Computed values

When CdPo (space group F-43m) (temperature: 300) is calculated with HSE06 hybrid DFT, the lattice part of the thermal conductivity parallel to c at 300 K (Boltzmann transport theory, HSE06 hybrid DFT) is 4.06 W m⁻¹ K⁻¹.
We ran r2SCAN meta-GGA on Ti2Pd3Pt3 (space group #194) and found that its cell volume per atom is 14.9 A^3/atom.
We ran Boltzmann equation in r2SCAN+rVV10 on ScSI (space group #59) and found that its off-diagonal share of the lattice thermal conductivity at 300 K from r2SCAN Boltzmann transport is 2.61 %, its lattice thermal conductivity anisotropy ratio κ_max/κ_min at 300 K (BTE, r2SCAN) is 9.60, its lattice thermal conductivity along the least conductive direction at 300 K (BTE, r2SCAN) is 0.70 W m⁻¹ K⁻¹, its average phonon broadening relative to mode frequency at 300 K from the BTE with the r2SCAN functional is 1.89 % and its directionally averaged lattice thermal conductivity κL at 300 K from the r2SCAN phonon BTE is 4.18 W m⁻¹ K⁻¹.
We ran r2SCAN+rVV10 on HgBiSb (space group #160) and found that its formation enthalpy is 0.08 eV per atom.
When AgCdAlTe3 (space group #8) is calculated with r2SCAN+rVV10, the lattice thermal conductivity along the most conductive direction at 300 K (BTE, r2SCAN) is 2.04 W m⁻¹ K⁻¹ and the ΔκL/κL from natural to isotopically pure composition (r2SCAN+vdW, 300 K) is 0.52 %.
We ran r2SCAN meta-GGA on Sc6TcBi2 (space group P-62m) and found that its theoretical density is 6.21 g cm⁻³, its formation energy ΔEcp relative to the most competing phases is -46 meV/atom, its cohesive energy per atom is 4.44 eV per atom and its D(EF) is 0.47 per eV per atom.
We ran r2SCAN meta-GGA on Er3Tl (space group #62) and found that its theoretical density is 9.76 g cm⁻³, its formation energy ΔEcp relative to the most competing phases is 86 meV/atom and its D(EF) is 0.57 per eV per atom.
We ran r2SCAN meta-GGA on BaY2O4 (space group Pnma) and found that its net magnetization is 0.00 Bohr magnetons per atom.
When BaSr2Y2Cu2PtO10 (space group #8) is calculated with r2SCAN+U (remark: without LO-TO splitting), the top zone-centre optical mode is 652 cm^-1.
When MgAgAs-type TiPtGe (temperature: 900, carriers: holes, doping: 19) is calculated with r2SCAN's bands with HSE06's correction to the gap (with spin-orbit coupling), the calculated band gap with SOC is 1.50 eV.
When Ca3Ga4 (space group #71) is calculated with r2SCAN meta-GGA, the theoretical density is 3.83 g cm⁻³, the formation energy ΔEcp relative to the most competing phases is 12 meV/atom, the cohesive energy per atom is 3.07 eV per atom and the D(EF) is 0.53 per eV per atom.
We ran HSE06 hybrid DFT on CuIn2AsTe2 (space group #119) and found that its HSE06 BTE lattice thermal conductivity κL in the best-conducting direction at 300 K is 9.10 W m⁻¹ K⁻¹.
When Ca2V3O8 (space group C2/m) is calculated with HSE06, on the structure from r2SCAN+U, the electronic contribution to the dielectric constant is 4.33.
When Fe3Ir5 (space group #65) is calculated with r2SCAN meta-GGA, the chroma √(a*² + b*²) is 1, the lightness L* is 88, the red–green coordinate a* is -1, the CIELAB yellow-blue coordinate b* is 1, the lowest principal plasma energy is 3.05 eV and the plasma frequency anisotropy ωp,mid/ωp,max along the principal axes is 0.86.
When ZrNb2C2 (space group #166) (spin-orbit: if heavy) is calculated with r2SCAN meta-GGA, the electrical resistivity due to phonon scattering at 300 K in the direction of highest conductivity (r²SCAN plus any spin-orbit coupling correction) is 16.99 μΩ cm, the resistivity along the most resistive direction divided by that along the least resistive (r²SCAN, any spin-orbit correction included) is 1.24, the ρph(77 K) from Ziman's formula (r2SCAN, with any SOC correction) is 1.54 μΩ cm, the temperature coefficient of the phonon-limited resistivity at 300 K (r2SCAN, with any spin-orbit correction) is 0.459 % per K, the τ_Drude (300 K, r2SCAN, SOC-corrected where applicable) is 20.2 fs and the plasma frequency ωp (r²SCAN, with any spin-orbit correction) is 3.65 eV.
We ran r2SCAN+rVV10 on chalcopyrite-type CuPN2 and found that its cell volume per atom is 9.5 A^3/atom.
When the (11-20) surface plane of sudburyite (PdSb) is calculated with r2SCAN meta-GGA, the workfunction is 4.75 eV.
When CaLaFeSnO6 (space group Pc) is calculated with r2SCAN+U, with HSE06's ε∞, the static εr is 22.9.
We ran r2SCAN+rVV10 on HgIn (space group R-3m) (no spin) and found that its theoretical density is 10.54 g cm⁻³, its cohesive energy per atom is 1.72 eV per atom and its D(EF) is 0.408 per eV per atom.
When LiMnTiO4 (space group Imma) is calculated with r2SCAN+U with independent particles and r2SCAN+U's gap, where absorption reaches 1 per μm, the photon energy at α = 1 × 10⁴ cm⁻¹ is 1.43 eV.
When the (112) surface of Ca2Ag5 (space group Ibam) is calculated with r2SCAN meta-GGA, the E_surf is 0.75 J/m².
When the (110) surface plane of sodalite-type Ca4Al6O12Te is calculated with r2SCAN meta-GGA (remark: may be polar), the E_surf is 1.40 J/m².
We ran r2SCAN with independent particles and HSE06's gap on perovskite YGaO3 (gap: HSE06, wavelength: 589, thickness: 500) and found that its spread in the absorption edge across light polarizations is 0.17 eV, its abs. coeff. (589 nm) is 0.00 per μm, its maximum theoretical power conversion efficiency (PCE) of a solar absorber layer 500 nm thick is 0.0 %, its high-frequency dielectric constant ε∞ in the independent-particle approximation is 3.89 and its Abbe number is 50.0.
When CdZnSn2As4 (space group I-4) (temperature: 300, mass of: Sn, mass: 207.2) is calculated with Boltzmann equation in r2SCAN+rVV10, with Sn's mass set to 207.2, the relative coherence contribution to the lattice thermal conductivity at 300 K (BTE, r2SCAN, one element's mass changed) is 0.55 %, the 4-phonon to total scattering rate ratio τ_4ph⁻¹/τ_tot⁻¹ for heat-carrying modes with one element's mass rescaled (phonon BTE, r2SCAN, 300 K) is 22.6 %, the κ-weighted median phonon MFP at 300 K with mass substitution on one element (Boltzmann transport, r2SCAN meta-GGA) is 342.6 nm, the r2SCAN phonon thermal conductivity in the a direction at 300 K from Boltzmann transport theory with one element's mass artificially altered is 12.39 W m⁻¹ K⁻¹, the r2SCAN lattice thermal conductivity κ_lat in the b direction at 300 K from the Boltzmann transport equation with one element's mass altered is 12.39 W m⁻¹ K⁻¹ and the c-axis lattice thermal conductivity at 300 K from the Boltzmann transport equation in r2SCAN with the atomic mass of one element altered is 12.23 W m⁻¹ K⁻¹.